DFT results

With HISS, we obtain for V_O defect in the interface region of GeO2 on Ge(001) (2.1 Å into the amorphous GeO2 from interface 1, total charge +1, reaction: Ge-H-Ge → Ge-Ge + H on a nearby anion) (remark: one path at one site in one model; not checked against measurements) a forward barrier of 1.58 eV.
Calculations on a regular Si-N bond at the nitrogen-treated SiO2/4H-SiC interface, polar faces (1.6 Å into the amorphous SiO2 from interface 1, the Si face, (0001), of 4H-SiC against nitrided SiO2, total charge 0, reaction: Si-N + H2 → Si-H + H-N) with HISS (remark: one path at one site in one model; may include a change elsewhere in the stack; not checked against measurements) yield a forward barrier of 2.34 eV, a reverse barrier of 1.56 eV and a reaction energy (final less initial state) of 0.78 eV.